First-principles data

Crystal  Space group  Case  expt.  Functional  Result
SrPtSb  P6_3/mmc  -  -  r2SCAN+rVV10  density of states N(E) averaged over approximately E_F ± 0.2 eV 0.710 states/eV per atom
SrIrRhO6  P312  -  -  DFT-PBEsol  density of states N(E) averaged over approximately E_F ± 0.2 eV 0.771 states/eV per atom; spin polarisation in the vicinity of the Fermi level 23.04 %; arithmetic mean of the Voigt and Reuss shear moduli 37.06 GPa; Hill Young's modulus E_H 98.50 GPa; C11 210.5 GPa; C12 129.2 GPa
TaO  R-3m  -  -  vdW-DF2  density of states N(E) averaged over approximately E_F ± 0.2 eV 0.471 states/eV per atom; average v_F 7.108 10⁵ m/s
La2Zn3Ge  Pmm2  -  -  AM05  density of states N(E) averaged over approximately E_F ± 0.2 eV 0.915 states/eV per atom
TaAu  P4/nmm  +1.2% uniaxial strain along [100]  -  hybrid DFT (HSE06)  density of states N(E) averaged over approximately E_F ± 0.2 eV 0.604 states/eV per atom; average v_F 5.414 10⁵ m/s; strain energy E_s 2.097 meV per atom; σ (uniaxial, tension positive) 2.197 GPa
NaMnSe2  I-4m2  -  -  LDA+SOC  density of states N(E) averaged over approximately E_F ± 0.2 eV 0.443 states/eV per atom; maximum site-projected spin moment 3.544 μB; highest atom-resolved orbital moment m_L in absolute value 0.039 μB
ZrNbMoCu  F-43m  in the unit cell of ZrNbMoIr  -  optB88-vdW  density of states N(E) averaged over approximately E_F ± 0.2 eV 0.884 states/eV per atom; average v_F 3.790 10⁵ m/s
BaAl  Cmcm  -  -  DFT (r2SCAN)  density of states N(E) averaged over approximately E_F ± 0.2 eV 1.159 states/eV per atom; average v_F 2.825 10⁵ m/s
Y2InGa  Amm2  -  -  N12-SX  density of states N(E) averaged over approximately E_F ± 0.2 eV 0.643 states/eV per atom
NbAu  P4/mmm  -  -  HISS  density of states N(E) averaged over approximately E_F ± 0.2 eV 0.510 states/eV per atom; average v_F 7.367 10⁵ m/s; arithmetic mean of the Voigt and Reuss shear moduli 86.44 GPa; Hill Young's modulus E_H 226.8 GPa; C11 318.6 GPa; C12 127.3 GPa
MgSn2  R-3m  -  -  r2SCAN+rVV10  density of states N(E) averaged over approximately E_F ± 0.2 eV 0.286 states/eV per atom; average v_F 8.300 10⁵ m/s
Sc5Ni3  P4/mmm  -  -  HSEsol+SOC  density of states N(E) averaged over approximately E_F ± 0.2 eV 0.636 states/eV per atom
D03 Fe3Ga  -  -  ordered moment = 1.5 μB (for Fe, 298 K, site A)  r2SCAN+SOC  density of states N(E) averaged over approximately E_F ± 0.2 eV 0.914 states/eV per atom; maximum site-projected spin moment 2.684 μB; highest atom-resolved orbital moment m_L in absolute value 0.074 μB
Hf4C2AsSe  P-6m2  -  -  PBEsol+SOC  density of states N(E) averaged over approximately E_F ± 0.2 eV 0.335 states/eV per atom
LaYCu2Si2  P-3m1  -  -  r2SCAN+D3(BJ)+SOC  density of states N(E) averaged over approximately E_F ± 0.2 eV 0.316 states/eV per atom
HfTaAl  Ima2  in the unit cell of HfTaGa  -  DFT (r2SCAN)  density of states N(E) averaged over approximately E_F ± 0.2 eV 0.418 states/eV per atom; Drude ħω_p (rms average over x, y and z) 3.022 eV; ρ_0λ averaged over transport directions 23.03 10⁻¹⁶ Ω m²